[Boltzmann equation in r2SCAN+rVV10] Cs2CdGeSe4 [Pca21], temperature: 300: mode-averaged phonon linewidth normalized by frequency at 300 K in r2SCAN with van der Waals corrections = 5.3 %, wave-like tunneling fraction of the lattice thermal conductivity at 300 K from r2SCAN with van der Waals corrections = 58 %
[Boltzmann equation in r2SCAN+rVV10] Ba9 Cd4 Sb8 Te1 [Pbam, #55], temperature: 300: mode-averaged phonon linewidth normalized by frequency at 300 K in r2SCAN with van der Waals corrections = 5.1 %
[Boltzmann equation in r2SCAN+rVV10] Ga1 H2 O4 V1 [C2/m, #12], temperature: 300: mode-averaged phonon linewidth normalized by frequency at 300 K in r2SCAN with van der Waals corrections = 1.1 %, off-diagonal share of the lattice thermal conductivity at 300 K from r2SCAN Boltzmann transport = 0.77 %
[Boltzmann equation in r2SCAN+rVV10] Ag1 Ga3 Te5 [R3, #146], temperature: 300: mode-averaged phonon linewidth normalized by frequency at 300 K in r2SCAN with van der Waals corrections = 20.4 %